{"formula": "beta-Ge₃N₄ (0001) surface", "sg": "P6₃/m", "case": "7.7-Å-thick slab", "xc": "PBE+D3", "ionization potential [eV]": 5.94}
{"formula": "ordered GaTe₀.₅Se₀.₅", "sg": "R3m", "case": "two-dimensional structure, 2-layer", "xc": "PBE+D3(BJ)", "cleavage energy [J/m2]": 0.33}